Computed values

(0 0 1)-oriented Sr2P surface (space group Fd-3m), 12.5 Å thick layer; PBEsol; surface energy σ 0.44 J/m^2